HSE06 gives the In–vacancy pair in alpha-Ge (at the measured lattice, charge 0, spin 1/2, about C2h symmetry, nucleus: Ge with 3 Ge at 2.46 to 2.50 Å and 1 In at 2.87 Å, with the most spin, mean of 2 alike) (remark: probably depends on the cell's size; sensitive to the k-mesh; rough, as it's sensitive to the k-mesh; the isotropic part lacks core polarization) an isotropic ⁷³Ge hyperfine coupling a of -97.6 MHz and an axial ⁷³Ge hyperfine coupling b (A∥ = a + 2b) of -7.67 MHz.